Computed values

Compound; Space group; System; Functional; Remark; Result
zinc blende AlAs; -; Ca in an interstitial position, ground-state configuration along the migration path; HSE; not checked against measurements; "relaxation volume (charge +2, Fermi level at the valence band top) 22.7 Å³; relaxation volume (charge +2, Fermi level at the conduction band bottom) 15.8 Å³"
CuAu-I ordered InGaAs2; P-4m2; C on As's site next to C on As's site, an ordered alloy, in its lowest form at each charge; HSE; not checked against measurements; "relaxation volume (charge +2, Fermi level at the valence band top) -5.1 Å³; relaxation volume (charge +2, Fermi level at the conduction band bottom) 28.2 Å³; slope of the formation energy with tensile biaxial strain in the (001) plane (charge +2, Fermi level at the valence band top) -51 meV/%; slope of the formation energy with tensile strain under uniaxial stress along [100] of the tetragonal cell (charge +2, Fermi level at the valence band top, minimum over orientations) -49 meV/%; slope of the formation energy with tensile strain under uniaxial stress along [100] of the tetragonal cell (charge +2, Fermi level at the valence band top, maximum over orientations) 0 meV/%"
WSi2; I4/mmm; fluorine trapped by the silicon vacancy, fluorine with 1 W and 4 Si in its coordination shell; r²SCAN; rough, from a coarse k-mesh; relaxation volume 1.7 Å³
w-AlN; -; Hf-on-Al substitution next to a B-on-Al substitution, ground-state configuration in each charge state; DD-r²SCAN; not checked against measurements; "relaxation volume (charge 0) -1.4 Å³; slope of the formation energy with tensile biaxial strain in the (001) plane (charge 0) -64 meV/%; slope of the formation energy with tensile strain under uniaxial stress along [100] (charge 0, minimum over orientations) -53 meV/%; slope of the formation energy with tensile strain under uniaxial stress along [100] (charge 0, maximum over orientations) -2 meV/%"
HfSiO4; I41/amd; interstitial vanadium (V, which isn't a vacancy), in the lowest form on its migration path; GGA-PBEsol; not checked against measurements; "relaxation volume (charge +2, Fermi level at the valence band top) 9.2 Å³; relaxation volume (charge +2, Fermi level at the conduction band bottom) 16.5 Å³"
Ta4N5; I4/m; O diffusing interstitially, highest saddle for diffusion along [001], O coordinated by 1 N, host N off lattice sites; r²SCAN; rough, from a coarse k-mesh; relaxation volume 14.0 Å³
rhombohedral perovskite LaAlO3; -; Ni-on-Al substitution, ground-state configuration in each charge state; HSE; "rough, as the host's stress is far from linear; not checked against measurements"; relaxation volume (charge 0) 2.2 Å³
wurtzite GaN; P63mc; Li in an interstitial position next to an As-on-N substitution, ground-state configuration in each charge state; DD-r²SCAN; "the pair may not be bound; not checked against measurements"; "relaxation volume (charge +2, Fermi level at the valence band top) 22.0 Å³; relaxation volume (charge +2, Fermi level at the conduction band bottom) 34.0 Å³; slope of the formation energy with tensile biaxial strain in the (001) plane (charge +2, Fermi level at the valence band top) -463 meV/%; slope of the formation energy with tensile strain under uniaxial stress along [100] (charge +2, Fermi level at the valence band top, minimum over orientations) -179 meV/%; slope of the formation energy with tensile strain under uniaxial stress along [100] (charge +2, Fermi level at the valence band top, maximum over orientations) -144 meV/%"
4H-SiC; P63mc; Re on Si's site, in its lowest form at each charge; r²SCAN; not checked against measurements; "relaxation volume (charge -1, Fermi level at the valence band top) 7.3 Å³; relaxation volume (charge -1, Fermi level at the conduction band bottom) 7.0 Å³; slope of the formation energy with tensile biaxial strain in the (001) plane (charge -1, Fermi level at the valence band top) -168 meV/%; slope of the formation energy with tensile strain under uniaxial stress along [100] (charge -1, Fermi level at the valence band top) -67 meV/%"
alpha-Al2O3; -; interstitial O next to a Ge-on-Al substitution, ground-state configuration in each charge state; HSE; not checked against measurements; "relaxation volume (charge -1, Fermi level at the valence band top) 10.3 Å³; relaxation volume (charge -1, Fermi level at the conduction band bottom) 2.1 Å³; slope of the formation energy with tensile biaxial strain in the (001) plane (charge -1, Fermi level at the valence band top) -403 meV/%; slope of the formation energy with tensile strain under uniaxial stress along [100] (charge -1, Fermi level at the valence band top, minimum over orientations) -153 meV/%; slope of the formation energy with tensile strain under uniaxial stress along [100] (charge -1, Fermi level at the valence band top, maximum over orientations) -123 meV/%"
V2N; P-31m; O diffusing interstitially, top of the 3D migration barrier, 6-fold V-coordinated O, host N off-lattice; r²SCAN; rough, from a coarse k-mesh; relaxation volume 7.4 Å³
ZrC; Fm-3m; F in an interstitial position, minimum-energy configuration, F_C plus kicked-out C, F coordination 6 Zr + 1 C, off-lattice host C; r²SCAN; rough, from a coarse k-mesh; relaxation volume 10.0 Å³
Nb2N; P-31m; C in an interstitial position, another low-energy configuration, substitutional C on the N sublattice with the ejected N left off-lattice, C with 6 Nb and 1 N neighbors and 0.14 Å from the closest N site of the perfect crystal; r²SCAN; rough, from a coarse k-mesh; relaxation volume 4.0 Å³
VSi2; P6222; one He atom captured by the V monovacancy, helium with 10 Si and 4 V in its coordination shell; r²SCAN; rough, from a coarse k-mesh; relaxation volume 1.4 Å³
monoclinic ZrO2; P21/c; Nb-on-Zr substitution next to a C-on-O substitution, ground-state configuration in each charge state; r²SCAN; not checked against measurements; "relaxation volume (charge -1, Fermi level at the valence band top) 2.9 Å³; relaxation volume (charge -1, Fermi level at the conduction band bottom) 2.8 Å³; slope of the formation energy with tensile biaxial strain in the (001) plane (charge -1, Fermi level at the valence band top) -19 meV/%; slope of the formation energy with tensile strain under uniaxial stress along [100] (charge -1, Fermi level at the valence band top) -51 meV/%"
NbC; Fm-3m; chlorine trapped by the carbon vacancy, chlorine with 6 Nb and 12 C in its coordination shell; r²SCAN; rough, from a coarse k-mesh; relaxation volume 12.3 Å³